Calculated properties

Compound & Symmetry & System & Functional & Remark & Result \\
\hline
alpha-Al2O3 & R-3c & C on O's site next to Y on Al's site, charge +1, spin 1/2, about C1 symmetry, nucleus: O with 1 C at 1.54 Å and 3 Al at 1.88 to 2.07 Å, 1.54 Å from the atom with the most spin & HSE06 & a lower, rearranged state exists & ¹⁷O principal hyperfine coupling constant (smallest in magnitude) 1.94 MHz; ¹⁷O A-tensor eigenvalue of intermediate magnitude 4.73 MHz; oxygen-17 hyperfine interaction tensor eigenvalue farthest from zero -18.9 MHz; core-polarisation term of the isotropic ¹⁷O HFCC 3.71 MHz \\
the reaction HCN* → CN* + H* on Al/Cu-terminated θ-CuAl2(101) & - & - & optB88-vdW//rev-vdW-DF2 & the same calculation in rev-vdW-DF2 missed its lab check; a much lower path may exist & activation energy (E$_a$) relative to the adsorbed reactant state 1.48 eV; transition-state level on the energy profile, with the gas-phase reactant as zero -0.03 eV \\
macedonite (O$_3$PbTi) & - & substitutional selenium on the oxygen site (Se$_{O}$), lattice site of multiplicity 1 and Wyckoff letter b, bonded to 1 Ti, bond lengths averaging 1.76 Å & DD-RSH-CAM & a further charge may be stable & highest stable charge state 6 e; lowest value of q among the stable charge states 0.00 e \\
gaseous MnCp(CO)2(OH2) & - & name: aquadicarbonyl(cyclopentadienyl)manganese & B2GP-PLYP-D3(BJ)//ωB97X-D3(BJ) & not checked against measurements; the double hybrid and the other functionals disagree & adiabatic ionisation potential (AIP) 7.15 eV \\
monoclinic β-Ga$_2$O$_3$ (C2/m) with 4.17% of the Ga atoms replaced by Bi (1.6×10²¹ cm⁻³) & - & periodically repeated neutral dopants, site with 6 O neighbors and point symmetry m, r2SCAN lattice constants of the pristine host, no SOC & TASK on r2SCAN geometries & not checked against measurements & calculated centroid of the Bi s-derived gap state above the VBM 1.46 eV; calculated bottom of the Bi s in-gap level, above E$_{VBM}$ 1.32 eV; calculated upper edge of the Bi s impurity band in the gap, above the VBM 1.53 eV; occupancy of the Bi s gap level 100 %; Bi-atom weight of the Bi s gap level 28 % \\
rhombohedral BaO$_3$Ti & - & substitutional gadolinium on the barium site (Gd$_{Ba}$) & HSE06 & this charge state isn't settled & shortest Gd–O separation, defect charge +1 2.34 Å; magnitude of the Gd displacement from its lattice site for defect charge +1 0.41 Å; shortest Gd–O separation, defect charge 0 2.36 Å; magnitude of the Gd displacement from its lattice site for defect charge 0 0.41 Å \\
vacant C site near the interface of SiO$_2$ on 4H-SiC(1$\bar{1}$00) & - & 3.7 Å into the 4H-SiC from interface 1, at a site bonded to 4 Si, Fermi level at the VBM of 4H-SiC, against graphite & HSE06 & one site in one model; not checked against measurements & formation energy (q = +2) 1.80 eV; formation energy (q = +1) 3.12 eV; formation energy (q = 0) 4.73 eV; formation energy (q = -1) 7.46 eV; formation energy (q = -2) 10.27 eV \\
amorphous oxide with a metal composition of In:Ga:Zn = 4:1:1 & - & O atom (bonded to 4 In; to 3 In without the defect; 3.08 Å from the defect) at an O vacancy holding one H (charge +1; as H on metal; the missing O was bonded to 3 In; nearest metals In at 2.1 Å, In at 2.2 Å, In at 2.9 Å, In at 3.7 Å and In at 3.7 Å) & LAK on r2SCAN geometries & such values missed their lab check; a learned potential made the glass & electric quadrupole coupling constant C_Q of the O-17 nucleus -2.15 MHz \\
diamond cubic Si & - & bismuth-nitrogen pair (Bi$_{Si}$–N$_{i}$), charge +1, spin 1/2, about Cs symmetry, nucleus: Si with 4 Si at 2.34 to 2.36 Å, 3.73 Å from the atom with the most spin, mean of 2 alike & HSE06 & sensitive to the k-mesh & local spin population from Voronoi analysis 0.027 electrons; s-orbital spin population in the atom's PAW sphere 0.003 electrons; p-projected spin magnetization within the atom's PAW sphere 0.009 electrons; d-projected spin magnetization within the atom's PAW sphere 0.001 electrons \\
clean (100) surface of tungsten & - & one impact of a neutral 25 eV He atom, perpendicular impact, aimed 0.93 Å laterally from a surface W at the very top and 1.44 Å from a deeper W 1.5 Å beneath the top, 0 K slab, at the instant of greatest force on the projectile & RPBE on r2SCAN geometries & not checked against measurements; one trajectory, not a mean & potential energy U, with U = 0 for the slab at rest and the projectile infinitely far away 22.40 eV \\
amorphous In-Zn oxide (In:Zn = 1:5) & - & Zn atom (bonded to 4 O; 3.69 Å from the defect) at interstitial H (charge -1; as H on metal; nearest metals Zn at 1.7 Å, Zn at 1.7 Å, Zn at 2.9 Å, Zn at 3.1 Å and Zn at 3.2 Å) & r2SCAN & not checked against measurements; a learned potential made the glass; usually not the lowest form at this charge; without the cell's charged background, about 0.2 eV higher per unit of positive charge; with the core hole its sign may differ & initial-state zinc 1s core-electron binding energy minus its mean value in the film without defects 0.09 eV; defect-induced initial-state shift in the Zn 1s binding energy of the same atom 0.04 eV \\
(100)-oriented ZrN with a clean surface & - & etch step CF4(g) → CF3 (on 2 Zr) + F (on 1 Zr) (CF4 breaking its C-F bond), 1.36 nm² surface cell & r2SCAN+rVV10 & its electronic state is in doubt & r(F-C) at the TS, bond broken 1.65 Å; lower bound on the imaginary-mode wavenumber of the transition state 719 cm^-1 \\
In monomer on Mo(100) & - & - & PBEsol & probably depends on the cell's size & ΔE$_{ex}$ (exchange with a surface atom) 0.206 eV \\
Sb$_2$Te$_3$ & - & lattice Te atom given an initial recoil energy, tetradymite-type host, struck atom bonded to 3 Sb, 140-atom supercell, 0 K, lattice from r2SCAN+rVV10, kick about 3° from [10$\bar{1}$0], 64° from a neighbour bond, straight-line path 1.8 Å from the Sb atom 4.9 Å ahead, one MD trajectory after a 8.29 eV recoil & RPBE on r2SCAN geometries & not checked against measurements & trajectory's peak potential energy above that of the defect-free crystal 6.04 eV \\
NTi$_2$ & P4$_2$/mnm & substitutional cadmium on the nitrogen site (Cd$_{N}$), Δμ$_i$ ≤ 0 and vacancy E$_f$ ≥ 0 as the only bounds on the rich limits, no limits from other compounds & r2SCAN & not checked against measurements & solution energy of Cd under Ti-rich conditions, relative to bulk Cd 5.45 eV; solution energy of Cd under N-rich conditions, relative to bulk Cd 9.85 eV \\
α-cristobalite SiO$_2$(101) surface with 4.9 single silanol groups per nm² & - & band of the bend of OH bonded to Ta (mixed with the torsion of OH bonded to Ta; Ta-O stretch of OH bonded to Ta; the highest in wavenumber of 3 such; one mode per cell) at the reacting site before the step Ta-O-H* + HfCl4 → Ta-O-HfCl3* + HCl (earlier: TaCl5 binds at O-H and loses Cl as HCl, then H2O replaces the grafted group's Cl with OH, releasing HCl (four times)), cell area 1.6 nm² & rev-vdW-DF2 & not checked against measurements & infrared intensity per cell for polarization perpendicular to the surface 0.1 km/mol \\
vacuum-separated ZrO$_2$ (001) slab containing 6 cation layers and constructed from the monoclinic structure (space group P21/c) & - & 2 × 1 lateral cell, no adsorbates, 2 N-for-O substitutions and 1 O vacancy per 54 Å² of cell area, dopants in the outermost cation plane & PBEsol on r2SCAN+rVV10 geometries & not checked against measurements & N dopant formation energy with NH$_3$ as the source and H$_2$O as the sink 2.335 eV per N; doping-induced shift of the dopant-side vacuum level relative to the far-side vacuum level -0.66 eV \\
CNb & Fm$\bar{3}$m & vacancy-assisted zinc migration, on the C sublattice, in a pair with one C vacancy & r2SCAN & this method missed its lab check & activation energy of diffusion at a fixed vacancy concentration 2.64 eV \\
GaN(0001) with 0.75 ML Cl (relative to top-layer Ga) & - & reaction Ga(CF3COO)* + Cl* + CF3COOH(g) → Ga(CF3COO)2* + HCl(g) at a top Ga atom (originally bonded to 3 N and 2 Cl), 1.05 nm² surface cell & HSE06-D3(BJ)//r2SCAN+rVV10 & not checked against measurements; a state may be metastable; the polar slab has an unscreened field & reaction energy for uptake of the ligand 3.65 eV \\
amorphous form of ZrF$_4$ & - & reaction ZrI3* + F* → Zr vacancy + ZrFI3(g) at a top Zr atom (originally bonded to 6 F), 1.39 nm² surface cell & RPBE//r2SCAN+rVV10 & not checked against measurements; one site of one small amorphous model & etch product desorption energy -1.39 eV \\
amorphous ternary oxide containing indium and gallium in a mole ratio of 1 to 2 & - & In atom (neighbours O at 2.02, 2.07, 2.10, 2.20 and 2.30 Å; nearest metal Ga at 3.01 Å; 2.72 Å from the defect) at an O vacancy (charge +2; the missing O was bonded to 3 In and 1 Ga; nearest metals Ga at 2.3 Å, In at 2.3 Å, In at 2.4 Å, In at 2.7 Å and Ga at 2.9 Å) & LAK ΔSCF on r2SCAN geometries & not checked against measurements; a learned potential made the glass; without the cell's charged background, about 0.2 eV higher per unit of positive charge & In 3d chemical shift in binding energy, referenced to the average of all In sites in the defect-free film 0.02 eV \\
gaseous Ti(NMe2)2 & - & name: bis(dimethylamido)titanium & binary-encounter-Bethe (BEB) theory on G0W0 levels//ωB97X-D3(BJ) & not checked against measurements & maximum total ionisation cross section by electron impact 23.0 Å²; electron impact energy at maximum σ$_{ion}$ 72 eV \\
a single Pb adatom on Pd(111) & - & - & transition-state theory on PBEsol & the same calculation in r2SCAN+rVV10 missed its lab check on barriers; only a scale, as the barrier is under 3 kT & surface-diffusion hop rate per path, lowest-barrier direction, 250 °C 1e+11 s⁻¹; surface-diffusion hop rate per path, lowest-barrier direction, 400 °C 1.7e+11 s⁻¹ \\
4H-CSi & - & substitutional chlorine on the carbon site paired with substitutional vanadium on the silicon site, 4H polytype, charge 0, spin 1, on the quasi-cubic site of C and the quasi-cubic site of Si, about Cs symmetry, nucleus: Si with 4 C at 1.85 to 1.93 Å, 2.7 Å from the atom with the most spin & r2SCAN on HSE06 geometries & the isotropic part lacks core polarization & isotropic HFCC of ²⁹Si -17.3 MHz; anisotropic ²⁹Si hyperfine constant b (A∥ = a + 2b) -0.73 MHz \\
β-Si$_3$N$_4$(0001) with 6.0 NH$_2$ and 6.0 NH per nm² and a NH$_2$-for-F exchange density of 4.0 nm⁻² & - & one impact of a neutral 50 eV Ar atom, at normal incidence, lateral offsets 1.43 Å from F (0.2 Å down from the top) and 1.64 Å from H (0.8 Å down from the top), surface at 0 K, at F$_{max}$ on the projectile & PBEsol on r2SCAN geometries & not checked against measurements; one trajectory, not a mean & potential energy U, with U = 0 for the slab at rest and the projectile infinitely far away 19.72 eV \\
CMo$_2$ & Pbcn & Be in solid solution, Δμ$_i$ ≤ 0 and vacancy E$_f$ ≥ 0 as the only bounds on the rich limits, no limits from other compounds & PBEsol on r2SCAN geometries & the same calculation in r2SCAN missed its lab check & equilibrium activation energy for diffusion by the Mo vacancy mechanism, relative to its most stable site (Mo-rich limit) 5.11 eV; Q (V_Mo mechanism, equilibrium, C-rich, from the most stable site) 4.80 eV \\
reaction Mo(CH3NCH2)(N(CH3)2)* → Mo(N(CH3)2)* + CH3NCH2* on Si-terminated Mo3Si(110) precovered with 14.8 Si per nm² & - & surface cell area 1.35 nm² & RPBE//rev-vdW-DF2 & this method puts whole depositions too far uphill; the surface itself rearranges; the layer has a lower arrangement that the search missed & Δ$_r$E for separately adsorbed species -0.94 eV \\
bilayer of GaSe-type GaInS2 (S-Ga-In-S from the bottom) on SnS2 in AbC BccB stacking & - & site order bottom to top, uppercase = anion, coherently strained layers & optB86b-vdW & not checked against measurements & energy relative to AbC AbbA stacking 3.37 meV per unit cell; van der Waals gap (distance between facing atomic planes) 3.033 Å; change in electrostatic potential from the bottom vacuum to the top vacuum -307.0 mV; rigid-layer shear mode frequency 17.1 cm^-1; rigid-layer breathing mode frequency 31.4 cm^-1 \\
amorphous oxide with a metal composition of In:Ga:Zn = 3:2:1 & - & O atom (bonded to 3 In and 1 Ga; 3.38 Å from the defect) at interstitial H (charge -1; as H on metal; nearest metals Ga at 1.6 Å, Ga at 2.9 Å, In at 3.0 Å, Zn at 3.5 Å and Ga at 3.5 Å) & HSE06 on r2SCAN geometries & such values missed their lab check; a learned potential made the glass; usually not the lowest form at this charge & electric quadrupole coupling constant C_Q of the O-17 nucleus 3.91 MHz \\
bilayer of GaSe-type GaInS2 (S-Ga-In-S from the bottom) on SnSe2 in AbC CaaC stacking & - & site order bottom to top, uppercase = anion, coherently strained layers & r2SCAN+rVV10 & not checked against measurements & energy relative to AbC AbbA stacking 75.14 meV per unit cell; van der Waals gap (distance between facing atomic planes) 3.845 Å; change in electrostatic potential from the bottom vacuum to the top vacuum -302.5 mV \\
fluorinated m-HfO$_2$($\bar{1}$11) at a coverage of 18.3 F atoms nm⁻² & - & surface Hf atom (bonded to 3 O and 4 F, and to N of the adsorbate; 2.2 Å below the adsorbate-free surface's top heavy atom) beside intact adsorbed N2H4, 0.76 nm⁻² coverage & PBEsol ΔSCF on r2SCAN+rVV10 geometries & its lab check passed, but had no case like this; the surface is metastable, as it has a lower form; its calibration, in a metal, may not carry over; a bond of the surface opens; less sure for a transition metal in a compound & Hf 4f7/2 BE (vs. E$_{vac}$ of the adsorbate-free surface, one-point calibration to experiment) 24.13 eV \\
acid-hydrolytic rupture of the Si–N linkage of Si(NH$_2$)$_3$-NH$_2$ (a molecular model of silicon nitride) by H$_3$O⁺ in aqueous media & - & 4 additional explicit water molecules, 1 M etchant, associative mechanism & ωB97M-V/SMD//B3LYP-D4 & this method missed its lab check; in ωB97M-V/SMD it lies below a neighboring minimum, so is no barrier from that side & Gibbs free energy of the second transition state (H transfer) relative to the separated reactants at 25 °C -20.2 kJ mol⁻¹; Gibbs energy ΔG of transition state 3 (involving 2 hydrogen transfers) at 25 °C referenced to the reactants at infinite separation -14.2 kJ mol⁻¹ \\